N6TiZr5 (Pmmm), Nb substituting for Zr (site 1 of 3), 1 out of 10 / r2SCAN / substitution energy E_sub 1.5 eV
Ca2InN (P21/m), O substituting for N, 1 in 8 / MACE-MPA-0 (machine-learned potential) / substitution energy E_sub -4.2 eV
A15 IrTi3, Pd substituting for Ir, 1 out of 8 / MACE-MPA-0 (machine-learned potential) / substitution energy E_sub 0.9 eV
ordered Sn0.5Ge0.25Si0.25 (R3m), Ga substituting for Sn (next to 1 Ge and 3 Si), 1 out of 14 / optB88-vdW (remark: doubtful: it includes the strain energy of another functional's geometry) / substitution energy E_sub 0.0 eV
Mg3Zn2O5 (R-3m), Cu substituting for Mg (site 2 of 2), 1 in 12 / PBE / substitution energy E_sub 4.9 eV
rhombohedral Sb, substitutional As atom, 1 out of 32 / PET-OMAD-S (machine-learned potential) / substitution energy E_sub 0.1 eV
ordered W0.5Mo0.5SSe (P-3m1), Nb substituting for W, 1 out of 6 / r2SCAN+rVV10 (remark: doubtful: it includes the strain energy of another functional's geometry) / substitution energy E_sub -1.1 eV
AlGa3In2N6 (P3m1), C substituting for N (site 6 of 6), 1 out of 24 / r2SCAN / substitution energy E_sub 3.5 eV